First-principles data

With HSE, we obtain for a neutral missing O atom (V_O) in Sr2TiAlO6 (No. 225) (40-atom host supercell, chemical potentials taken from the elemental phases) (remark: doubtful: it includes the strain energy of another functional's geometry) an E_f of -1.5 eV.
With r²SCAN, we obtain for a neutral N vacancy (site 5 of 6) in HfTi4NbN6 (P3m1) (48-atom cell, from the pure elements) an E_f of 2.2 eV.
Calculations on a neutral Nb-on-Hf antisite in HfZr3NbN5 (I4mm) (50-atom cell, from the pure elements) with vdW-DF2 (remark: doubtful: it includes the strain energy of another functional's geometry) yield an E_f of 1.2 eV.
Calculations on a neutral missing Zn atom (V_Zn) (next to 3 Sn) in BaSrZn2SiSn (No. 156) (24-atom host supercell, chemical potentials taken from the elemental phases) with r²SCAN yield an E_f of 1.0 eV.
With PBEsol+D3(BJ), we obtain for neutral antisite As on the Ga sublattice (As_Ga) (site 2 of 2) in GaBAs2 (No. 42) (32-atom host supercell, chemical potentials taken from the elemental phases) (remark: doubtful: it includes the strain energy of another functional's geometry) an E_f of 1.6 eV.
With GGA-PBEsol, we obtain for a neutral Cd vacancy in ThCdNAs (R-3m) (32-atom cell, from the pure elements) an E_f of 1.3 eV.
Calculations on a neutral missing Zr atom (V_Zr) (8-fold site) in Zr5Pb3As (No. 193) (36-atom host supercell, chemical potentials taken from the elemental phases) with DFT-LDA (remark: doubtful: it includes the strain energy of another functional's geometry) yield an E_f of 2.7 eV.
Calculations on a neutral missing Br atom (V_Br) (site 1 of 4) in phosphorus pentabromide (No. 57) (48-site supercell, μ_Br at the Br-rich limit) with TM (remark: doubtful: it includes the strain energy of another functional's geometry) yield an E_f of 1.7 eV.
Calculations on neutral antisite Mo on the W sublattice (Mo_W) (next to 6 S) in WMoS2Se2 (No. 187) (36-atom host supercell, chemical potentials taken from the elemental phases) with optB88-vdW (remark: doubtful: it includes the strain energy of another functional's geometry) yield an E_f of -0.2 eV.
With GGA-PBEsol, we obtain for a neutral missing K atom (V_K) in TlSe-type KInS2 (No. 140) (32-atom host supercell, chemical potentials taken from the elemental phases) an E_f of 3.3 eV.
Calculations on a neutral missing Sr atom (V_Sr) in SrScPO (No. 26) (32-atom host supercell, chemical potentials taken from the elemental phases) with GGA-PBEsol yield an E_f of 5.7 eV.
Calculations on a neutral H interstitial in Zr3C2 (R-3m) (35-atom cell, C-rich) with rev-vdW-DF2 (remark: doubtful: it includes the strain energy of another functional's geometry) yield an E_f of -0.8 eV.
Calculations on a neutral Mn-on-Pd antisite (site 1 of 5) in MgMnPd14 (P4/mmm) (32-atom cell, from the pure elements) with MACE-MPA-0 (machine-learned potential) yield an E_f of -1.0 eV.
With PET-MAD-S 1.6 (machine-learned potential), we obtain for a neutral missing Ca atom (V_Ca) in CaPd7 (No. 225) (32-site supercell, μ_Pd at the Pd-rich limit) an E_f of 1.2 eV.
With r²SCAN, we obtain for a neutral missing P atom (V_P) in B4PAs2Sb (No. 25) (32-atom host supercell, chemical potentials taken from the elemental phases) an E_f of 5.7 eV.
Calculations on a neutral Ru-on-Pt antisite in RuPt4Cu2Al (P4/mmm) (32-atom cell, from the pure elements) with PET-MAD-S 1.6 (machine-learned potential) yield an E_f of 0.6 eV.
Calculations on a neutral missing Al atom (V_Al) in CaPt3Al2 (No. 191) (36-atom host supercell, chemical potentials taken from the elemental phases) with r²SCAN yield an E_f of 2.5 eV.
With SevenNet-l3i5+D3(BJ) (machine-learned potential), we obtain for a neutral missing Cl atom (V_Cl) in CsCdCl2Br (No. 123) (40-atom host supercell, chemical potentials taken from the elemental phases) an E_f of 2.0 eV.
Calculations on neutral antisite Br on the S sublattice (Br_S) in RbTaSBr4 (No. 5) (28-atom host supercell, chemical potentials taken from the elemental phases) with SevenNet-l3i5+D3(BJ) (machine-learned potential) yield an E_f of -0.2 eV.
Calculations on neutral antisite Au on the Ga sublattice (Au_Ga) in Mg4Au3Ga (No. 123) (32-atom host supercell, chemical potentials taken from the elemental phases) with rMS-RPBEl (remark: doubtful: it includes the strain energy of another functional's geometry) yield an E_f of -1.2 eV.
With GGA-PBEsol, we obtain for a neutral P interstitial (P_i) in rhabdophane-type lanthanum phosphate (36-atom host supercell, chemical potentials taken from the elemental phases) an E_f of 3.3 eV.
With GGA-PBEsol, we obtain for a neutral missing S atom (V_S) (next to 1 Sr and 3 Y) in SrCaY4S8 (No. 160) (28-atom host supercell, chemical potentials taken from the elemental phases) an E_f of 4.7 eV.
With r²SCAN, we obtain for a neutral Nb-on-Ge antisite (next to 3 Nb and 6 Pd) in NbPdGe (P-62m) (27-atom cell, from the pure elements) an E_f of 2.3 eV.
With GGA-PBEsol, we obtain for a neutral La-on-Ba antisite in Ba2LaZrO6 (C2/m) (30-atom cell, from the pure elements) an E_f of -3.4 eV.